When Hf on the Al site (Hf_{Al}) in ordered AlSb₀.₇₅As₀.₂₅ [P4̄3m] (alloy with ordered site occupancies) is calculated with r2SCAN+rVV10, the net atomic charge of Hf from Bader analysis, defect charge state +1 is 1.69 e.